We ran TASK on CsAlSe2 in C2/c and found that its electron effective mass is 0.84 m_e.